compound & symmetry & system & theory & remark & E$_{g}$ (PBEsol) [eV] \\
\hline
BaAuO2Br & Ama2 & compare: mixture & GGA-PBEsol & - & 1.16 \\
Ir$_{3}$Si & I4/mcm, tetragonal & compare: mixture & GGA-PBEsol & - & 0.00 \\
KNaSi8 & P2/m & compare: elements & GGA-PBEsol & - & 0.09 \\
Li3DyS3 & Pm & compare: mixture & GGA-PBEsol & 4f levels left out & 1.89 \\
KAuO2 & Immm & compare: structure & GGA-PBEsol & - & 1.48 \\